Calculations on orthorhombic MnCoPtNi (Pmmm, No. 47) (-0.75% (001) biaxial strain) with MACE-MPA-0 (machine-learned potential) yield a softest optical mode frequency at q = 0 (negative if unstable) of 146.1 cm-1.

Calculations on monoclinic In2AsAlSb4 (Pm, No. 6) with DFT (PBEsol) yield a softest optical mode frequency at q = 0 (negative if unstable) of 27.79 cm-1.

Calculations on hexagonal ScAgGa (P-6m2, No. 187) with DFT-LDA yield a softest optical mode frequency at q = 0 (negative if unstable) of 95.40 cm-1.

Calculations on trigonal ordered ZnS0.5Te0.5 (P3m1, No. 156) with Stillinger-Weber (force field) yield a softest optical mode frequency at q = 0 (negative if unstable) of 49.32 cm-1.